Σ13 (320)[001] symmetric tilt grain boundary in rutile TiO2 | r2SCAN meta-GGA (remark: not checked against measurements; may depend on the cell's size) | work of separation 0.60 J/m²
the Σ59 (553)[1-10] symmetric tilt grain boundary in bcc W | DFT (PBEsol) (remark: not checked against measurements) | work of separation 5.18 J/m²
Mo-Mo contact between bcc (110) faces with interfacial Si at 12.5 at/nm², layers listed bottom to top, close-packed directions aligned | RPBE (remark: the same calculation in r2SCAN missed its lab check; an idealized interface; the parted faces rebuild; a lower structure may exist) | work of separation (at the weakest cut) 3.04 J/m²
Σ13 (431)[-111] symmetric tilt grain boundary in diamond-cubic Ge | r2SCAN meta-GGA (remark: not checked against measurements) | work of separation 1.83 J/m²
the Σ3 (331)/(5 5 11)[1-10] asymmetric tilt grain boundary in diamond-cubic Si | r2SCAN meta-GGA (remark: not checked against measurements; may not be converged) | work of separation 2.97 J/m²
hcp Ru(0001) / 14.3 O atoms per nm² / CsCl-type RuAl(110) junction, lowest layer listed first, 15 and 8 surface cells matched, strain within 2%, close-packed rows parallel | r2SCAN meta-GGA (remark: this method missed its lab check; an idealized interface; it has moments that may be an artifact; a lower structure may exist) | work of separation (at the weakest cut) 2.99 J/m²
(31-43) twin boundary in hcp rhenium | RPBE (remark: not checked against measurements) | work of separation 4.92 J/m²
the Σ5 (310)[001] symmetric tilt grain boundary in rock-salt TaC | DFT (PBEsol) (remark: not checked against measurements) | work of separation 2.51 J/m²